Computed values

Q: What does r2SCAN give for palladium replacing platinum in CaF2-type Al2Pt (1/8 substitution)?
A: The density of states N(E) averaged over approximately EF ± 0.4 eV is 0.373 states/eV per atom.

Task: estimate the LDA result for neutral carbon at an interstitial site in Zr4ScSe8 [R-3m, #166] (26 atoms per supercell, pure elements as reference) (remark: doubtful: it includes the strain energy of another functional's geometry).
Answer: formation energy E_f 2.36 eV

Task: estimate the PBEsol result for a sheet of Pt2SSe3.
Answer: ionisation energy 5.85 eV

Q: What does BEEF-vdW give for GaCuMn [P6_3/mmc, #194] (remark: doubtful: it includes the strain energy of another functional's geometry)?
A: The heat of formation is -0.08 eV/atom.

Q: What does HSE06 give for Pt4Rh4TiSc3Mg4 [P-42m, #111]?
A: The computed bandgap energy is 0.00 eV.

Task: estimate the GW (G₀W₀@r2SCAN) result for InGa2YSc2N6 [Amm2].
Answer: computed bandgap energy 0.75 eV

Q: What does WC give for Y5LaAs6 [C2/m, #12] (remark: doubtful: it includes the strain energy of another functional's geometry)?
A: The heat of formation is -1.61 eV/atom.

Task: estimate the r2SCAN result for tantalum replacing niobium (next to 2 Mo, 4 Nb and 2 W) in Mo4WNb2 [Fmm2, #42] (Ta doping level: 25%).
Answer: unit-cell parameter a 3.187 Å, lattice constant b 4.524 Å, c 31.56 Å, mean dopant-site bond length (CN = 8) 2.784 Å and ΔV_atom/V_atom -0.011 %

Q: What does PBEsol give for Cu5Pt2Rh [I4/mmm, #139]?
A: The heat of formation is -0.05 eV/atom.

Task: estimate the PBEsol result for phosphorus replacing sulfur in AuLiS2 [C2/m, #12] (P doping level: 5.56%).
Answer: lattice constant b 3.571 Å, c 6.352 Å, mean dopant-site bond length (CN = 5) 2.601 Å and ΔV_atom/V_atom -0.030 %

Task: estimate the HSE06 result for the (100) surface of Li2InSbSe4 [I-4m2] (5.6 Å film) (remark: doubtful: this k-mesh is coarse for a metal).
Answer: ionisation energy 5.19 eV

Task: estimate the r2SCAN+D3(BJ) result for a two-dimensional structure of Lu2CAt2 [P-3m1, #164] (layer count 2).
Answer: electron affinity (EA) 4.06 eV